Task: estimate the PBEsol0 result for KNaTl2Cl8 in I-4 (remark: doubtful: it includes the strain energy of another functional's geometry).
Answer: enthalpy of mixing ΔH_mix from the I41/a end members KTlCl4 and NaTlCl4 5.347 meV per atom